First-principles data

| Formula | System | Functional | Remark | Lowest stable charge [e] |
|---|---|---|---|---|
| monoclinic hafnium(IV) oxide | Cu-N pair (Cu_{i}–N_{O}) | HSE06 hybrid DFT | the host may rearrange around N_O–Cu_i(-2); shallow levels aren't counted | -2 |